According to PBEsol, CsCl-type InLa [Pm3̄m] has a bulk modulus K of 54 GPa. At the LDA level, a sheet of HfZrS3Se shows an ionization potential (IP) of 6.09 eV. According to PBE, MoGeSi [I4mm] (+3% uniaxial strain along [110]) has a cell parameter a of 3.323 Å, a lattice constant c of 8.046 Å, a theoretical density of 7.356 g/cc, a mean nearest-neighbour (NN) spacing of 2.626 Å, a smallest first-neighbour distance of molybdenum of 2.636 Å and a longest Mo–neighbour distance in the first coordination sphere of 2.755 Å. At the r2SCAN+SOC level, NiAs-type nickel bismuthide [P6₃/mmc] (+1% uniaxial strain along [0001]) shows an average volume per atom of 19.3 Å^3/atom.